According to DFT-r2SCAN, orthorhombic CuCaH in Cmcm has a net magnetic moment of 0.00 μB/atom.

According to DFT-HSE06, cubic barium zinc tungstate in Fm-3m has a calculated least direct gap of 4.56 eV.

At the r2SCAN+rVV10, at 0 K, by one route level, Cs2HAsO4·2H2O in P21/c shows a spontaneous polarisation of 0.0 μC/cm².

At the DFT-r2SCAN level, monoclinic Be2LiNa3F8 in C2/c shows a net magnetic moment of 0.00 μB/atom.

According to r2SCAN+rVV10, orthorhombic BiPbRb in Imm2 has a volume of 37.3 Å³/atom.

At the r2SCAN+rVV10 level, tetragonal InKCl in P4/nmm shows a formation energy of -1.29 eV/atom.

According to r2SCAN's bands with HSE06's correction to the gap (with spin-orbit coupling), 4H-tin disulfide (temperature: 600, doping: 20) has a calculated band gap with spin-orbit coupling, negative for an overlap of 2.15 eV.

According to DFT-PBEsol, cubic AlBeRhLi in F-43m has a logarithmic mean energy of the phonons that couple of 19.1 meV, a London penetration depth without defects of 32 nm, a coherence length without defects of 599 nm, a spread of the superconducting gap over the Fermi surface of 30 % and a product of λ and the phonons' mean square energy of 398 meV².